## GdTlSe$_2$ [#166]
r2SCAN+rVV10 results
mean Bader basin volume V$_{Bader}$ of Tl: 30.7 Å^3
mean Bader basin volume V$_{Bader}$ of Gd: 17.6 Å^3
mean Bader basin volume V$_{Bader}$ of Se: 34.0 Å^3